Calculated properties

According to r2SCAN meta-GGA, Ca2ZrTiSi2O10 (P-1) has a F_vib(50 K) of 79 meV/atom, a F_vib(100 K) of 78 meV/atom, a F_vib(200 K) of 71 meV/atom, a F_vib(298 K) of 57 meV/atom, a F_vib(600 K) of -19 meV/atom and a F_vib(1000 K) of -174 meV/atom. According to r2SCAN meta-GGA, Ca₃(BH₄)₃(BO₃) (calcium borohydride borate) (Cmc2₁, #36) has a F_vib(50 K) of 173 meV/atom, a F_vib(100 K) of 172 meV/atom, a F_vib(200 K) of 166 meV/atom, a F_vib(298 K) of 156 meV/atom, a F_vib(600 K) of 102 meV/atom and a F_vib(1000 K) of -11 meV/atom. According to r2SCAN meta-GGA, ScF3 (R-3c) has a F_vib(50 K) of 51 meV/atom, a F_vib(100 K) of 49 meV/atom, a F_vib(200 K) of 36 meV/atom, a F_vib(298 K) of 14 meV/atom, a F_vib(600 K) of -91 meV/atom and a F_vib(1000 K) of -288 meV/atom. At the r2SCAN meta-GGA level, Li₄MoO₅ (P1̄, #2) shows a F_vib(50 K) of 72 meV/atom, a F_vib(100 K) of 72 meV/atom, a F_vib(200 K) of 66 meV/atom, a F_vib(298 K) of 53 meV/atom, a F_vib(600 K) of -22 meV/atom and a F_vib(1000 K) of -176 meV/atom. According to r2SCAN meta-GGA, α-PbO2-type tin dioxide (Pbcn, #60) has a F_vib(50 K) of 72 meV/atom, a F_vib(100 K) of 71 meV/atom, a F_vib(200 K) of 63 meV/atom, a F_vib(298 K) of 49 meV/atom, a F_vib(600 K) of -30 meV/atom and a F_vib(1000 K) of -189 meV/atom. At the r2SCAN meta-GGA level, Lu(SeO₃)Cl (Pnma, #62) shows a F_vib(50 K) of 57 meV/atom, a F_vib(100 K) of 54 meV/atom, a F_vib(200 K) of 39 meV/atom, a F_vib(298 K) of 16 meV/atom, a F_vib(600 K) of -93 meV/atom and a F_vib(1000 K) of -293 meV/atom. According to r2SCAN+rVV10, (C₆H₈N₄)I₂ (C2/m, #12) has a F_vib(50 K) of 201 meV/atom, a F_vib(100 K) of 199 meV/atom, a F_vib(200 K) of 191 meV/atom, a F_vib(298 K) of 179 meV/atom, a F_vib(600 K) of 121 meV/atom and a F_vib(1000 K) of 7 meV/atom. At the r2SCAN meta-GGA level, Ba₅Os₃O₁₅Cl (P6₃cm, #185) shows a F_vib(50 K) of 59 meV/atom, a F_vib(100 K) of 55 meV/atom, a F_vib(200 K) of 40 meV/atom, a F_vib(298 K) of 16 meV/atom, a F_vib(600 K) of -93 meV/atom and a F_vib(1000 K) of -294 meV/atom. At the r2SCAN meta-GGA level, Na₄GeO₄ (sodium orthogermanate) (P1̄, #2) shows a F_vib(50 K) of 57 meV/atom, a F_vib(100 K) of 55 meV/atom, a F_vib(200 K) of 45 meV/atom, a F_vib(298 K) of 26 meV/atom, a F_vib(600 K) of -71 meV/atom and a F_vib(1000 K) of -255 meV/atom. According to r2SCAN meta-GGA, Nd2MgCu2 (P4/mbm) has a F_vib(50 K) of 20 meV/atom, a F_vib(100 K) of 14 meV/atom, a F_vib(200 K) of -13 meV/atom, a F_vib(298 K) of -52 meV/atom, a F_vib(600 K) of -214 meV/atom and a F_vib(1000 K) of -490 meV/atom. At the r2SCAN meta-GGA level, Tb₂OSeF₂ (P6₃/m, #176) shows a F_vib(50 K) of 44 meV/atom, a F_vib(100 K) of 42 meV/atom, a F_vib(200 K) of 27 meV/atom, a F_vib(298 K) of 4 meV/atom, a F_vib(600 K) of -109 meV/atom and a F_vib(1000 K) of -316 meV/atom. According to r2SCAN+rVV10, MgInAlTe₄ (I4̄, #82) has a F_vib(50 K) of 26 meV/atom, a F_vib(100 K) of 19 meV/atom, a F_vib(200 K) of -7 meV/atom, a F_vib(298 K) of -44 meV/atom, a F_vib(600 K) of -199 meV/atom and a F_vib(1000 K) of -466 meV/atom.